Computed values

orthorhombic I by r²SCAN+rVV10 => ΔH<sub>f</sub> 0.00 eV/atom
Fe3B (space group Cmcm) by DFT-r2SCAN => cell volume per atom 9.9 Å³/atom
YScS3 (space group Pnma) by HSEsol => theoretical minimum direct energy gap 2.84 eV, density 3.71 g/cc, ΔE vs. competing phases 9 meV per atom; vs lab value: YScS3 (orthorhombic, Pna21): density 3.63 g/cm³ (single crystal, X-ray density)
aluminum chromium vanadium oxide AlCrVO<sub>7</sub> (space group No. 1) by r²SCAN+U => cell volume per atom 12.4 Å³/atom